Calculated properties

Q: What does GGA-PBE give for hexagonal Mg₂Nb₃Si₃ [P6₃/mcm]?
A: The magnetization M is 0.0 μ_B/atom.

Q: What does r²SCAN give for rhombohedral Ir₃La₂Pt [R3̄m]?
A: The magnetization M is 0.0 μ_B/atom.

Q: What does r²SCAN give for trigonal Cl₂Mg₄O₃ [P3̄m1]?
A: The magnetization M is 0.0 μ_B/atom.

Task: estimate the r2SCAN+rVV10 result for BeCN2 [Pnma].
Answer: magnetization M 0.0 μ_B/atom

Q: What does r2SCAN+rVV10 give for tetragonal BiLaSrTe [P4/mmm]?
A: The magnetization M is 0.0 μ_B/atom.

Q: What does r²SCAN give for orthorhombic Cu₂HfSi₂ [Cmcm]?
A: The magnetization M is 0.0 μ_B/atom.

Task: estimate the r2SCAN+rVV10 result for CuBr [P63/mmc].
Answer: magnetization M 0.0 μ_B/atom

Q: What does r²SCAN give for orthorhombic PtScZr [Fmmm]?
A: The magnetization M is 0.0 μ_B/atom.

Q: What does r2SCAN+rVV10 give for monoclinic CuTaTe₂ [P2₁/m]?
A: The magnetization M is 0.0 μ_B/atom.

Task: estimate the r²SCAN result for spinel Al₂CdSe₄.
Answer: magnetization M 0.0 μ_B/atom

Task: estimate the r²SCAN result for Ni3Si [I4/mmm].
Answer: magnetization M 0.0 μ_B/atom

Task: estimate the r2SCAN+rVV10 result for spinel Al₂CdS₄.
Answer: magnetization M 0.0 μ_B/atom

Q: What does r2SCAN+rVV10 give for KPdPtGe2 [I4mm]?
A: The magnetization M is 0.0 μ_B/atom.

Task: estimate the r²SCAN result for Pb2CdF6 [C2/c].
Answer: magnetization M 0.0 μ_B/atom

Task: estimate the r2SCAN+rVV10 result for Ba2PdO2Cl2 [I4/mmm].
Answer: magnetization M 0.0 μ_B/atom

Q: What does r²SCAN give for TaRe2Si2 [I4/mmm]?
A: The magnetization M is 0.0 μ_B/atom.

Q: What does r²SCAN give for tetragonal Pd₁₃Zr₇ [P4/mmm]?
A: The magnetization M is 0.0 μ_B/atom.

Task: estimate the r²SCAN result for C49 HfSi₂ [Cmcm].
Answer: magnetization M 0.0 μ_B/atom

Task: estimate the r²SCAN result for trigonal GePt₂Te [P3m1].
Answer: magnetization M 0.0 μ_B/atom

Q: What does r2SCAN+rVV10 give for tetragonal Br₂InRb [I4₁/amd]?
A: The magnetization M is 0.0 μ_B/atom.

Q: What does r2SCAN+rVV10 give for AlLuO₃ perovskite?
A: The magnetization M is 0.0 μ_B/atom.

Q: What does r²SCAN give for orthorhombic NiPt₂Ti [Cmcm]?
A: The magnetization M is 0.0 μ_B/atom.

Task: estimate the GGA-PBE result for B2 HfIr [Pm3̄m].
Answer: magnetization M 0.0 μ_B/atom

Task: estimate the r2SCAN+rVV10 result for orthorhombic BaC₆La₂ [Fmmm].
Answer: magnetization M 0.0 μ_B/atom